First-principles data

Task: estimate the r²SCAN result for orthorhombic OsB$_2$ (biaxially strained by -2% in the (001) plane).
Answer: longest distance from Os to its first shell of neighbours 2.302 Å and strain normal to the (001) plane 0.801 %